First-principles data

When monoclinic IrSr2 (No. 12) is calculated with DFT-r2SCAN, the mean interband ε2 from 800 to 2500 nm is 19. We ran DFT-r2SCAN on Ti2Pd2Cu2InAl (P-4m2) and found that its mean interband ε2 from 800 to 2500 nm is 32. When tetragonal RuBaGe (No. 129) is calculated with r2SCAN+rVV10, the mean interband ε2 from 800 to 2500 nm is 25. We ran DFT-r2SCAN on monoclinic Ga3Cu2Hf2 (No. 12) and found that its mean interband ε2 from 800 to 2500 nm is 30. We ran DFT-r2SCAN on monoclinic NiZr2P (No. 11) and found that its mean interband ε2 from 800 to 2500 nm is 33. We ran r2SCAN+rVV10 on trigonal IrPt2Te6 (No. 162) and found that its mean interband ε2 from 800 to 2500 nm is 29. We ran DFT-r2SCAN on Sc8Ni2Ir (C2/m) and found that its mean interband ε2 from 800 to 2500 nm is 29. We ran r2SCAN+rVV10 on trigonal GeP (No. 164) and found that its mean interband ε2 from 800 to 2500 nm is 12. We ran DFT-r2SCAN on ScRh2P2 (I4/mmm) and found that its mean interband ε2 from 800 to 2500 nm is 29.